Calculated properties

| formula | space group | functional | calculated density [g/cm3] |
|---|---|---|---|
| Zn2Au4AgMg | R-3m | r2SCAN | 13.2 |